DFT results

scheelite gadolinium niobate(101) surface, 9.4 Å film / HSE06 hybrid DFT / IP 6.3 eV
BaHfSe₃(001) surface (#63), 5.2 Å film / HSE06 hybrid DFT / IP 5.2 eV
ordered ZnSe₀.₅Te₀.₅(010) surface (#8), 10.4 Å film / r2SCAN meta-GGA / IP 5.7 eV
Rb₂PdSSe(100) surface (#44), 7.4 Å film / mBEEF / IP 2.9 eV
ZnBi2O6 (P-31m), (10-11) surface, 9.7 Å film / PBEsol+U / IP 7.3 eV
In₂Ti₂O₇(110) surface (#12), 15.6 Å film / MS-B86bl / IP 7.0 eV
CoPSe (P21/c), (100) surface, 16.6 Å film / HISS / IP 5.5 eV
FeSbSe(100) surface (#14), 11.3 Å film / r2SCAN+rVV10 / IP 4.8 eV
ordered Mg₀.₅Cd₀.₅S(100) surface (#115), 14.2 Å film / HSE06 hybrid DFT / IP 6.7 eV
vacancy-ordered double perovskite cesium tin(IV) bromide(111) surface, 18.7 Å film / DFT (PBEsol) / IP 6.2 eV
Na₂ZrSe₃(010) surface (#12), 12.0 Å film / DFT (PBEsol) / IP 5.7 eV
silicon monotelluride (#36), ultrathin sheet, 1 layer / optPBE-vdW / IP 4.6 eV
Ag₂HgGeTe₄(100) surface (#121), 12.7 Å film / r2SCAN meta-GGA / IP 5.6 eV
ordered Rb₀.₅K₂.₅As(11-20) surface (#156), 5.8 Å film / r2SCAN meta-GGA / IP 1.8 eV
LaAuSTe (R-3m), sheet, 2 layers / HSE12s / IP 5.3 eV
InGeO₃(10-10) surface (#162), 9.2 Å film / r2SCAN meta-GGA / IP 5.8 eV
Hg₃STe₂(010) surface (#44), 6.7 Å film / HSE06 hybrid DFT / IP 5.5 eV
Sn4GeTe5 (I4), (100) surface, 9.8 Å film / HSE06 hybrid DFT / IP 4.7 eV
Bi₃SbSe₆(010) surface (#11), 4.1 Å film / HSE06 hybrid DFT / IP 5.7 eV
BaI₄(100) surface (#2), 23.0 Å film / r2SCAN meta-GGA / IP 6.3 eV
ordered Mg₀.₅Hg₀.₅S(010) surface (#8), 9.4 Å film / DFT (PBEsol) (remark: doubtful: the cell's symmetry or starting geometry may have kept it from a lower structure) / IP 5.8 eV
Mg2SeTe (R-3m), (11-20) surface, 6.0 Å film / HISS / IP 5.1 eV
BaCa3Se4 (P4/mmm), (110) surface, 9.2 Å film / r2SCAN meta-GGA / IP 4.5 eV
La2GeI2 (R-3m), sheet, 1 layer / HSE06 hybrid DFT / IP 5.1 eV
In₂SnSe(110) surface (#122), 6.7 Å film / WC / IP 4.3 eV
LiFeCl₄(100) surface (#82), 8.4 Å film / r2SCAN meta-GGA / IP 8.1 eV
AuSbS₂(001) surface (#2), 11.9 Å film / HSE12 / IP 6.3 eV
hafnium disulphide, ultrathin sheet / HSE06 hybrid DFT / IP 7.1 eV
K2LaReN4 (I-4), (100) surface, 15.2 Å film / r2SCAN meta-GGA / IP 3.7 eV
caesium borohydride, (001)-oriented film, about 14 Å thick (on the ordered crystal's own axes), with F for the outermost H / BLYP / IP 6.0 eV
Mg₅ZnO₆(110) surface (#115), 7.9 Å film / r2SCAN meta-GGA / IP 5.2 eV
PbF₃(001) surface (#225), 18.0 Å film / DFT-LDA / IP 8.7 eV